Calculated properties

DFT-LDA run on B₁₂AsP (R3m, no. 160) (remark: doubtful: it includes the strain energy of another functional's geometry) finished: energy of mixing from B6P and B6As in the R-3m structure = 3.870 meV/atom